Task: estimate the GGA-PBEsol result for perovskite CdSnO3.
Answer: relative energy vs. the C2/m polymorph -83.83 meV/atom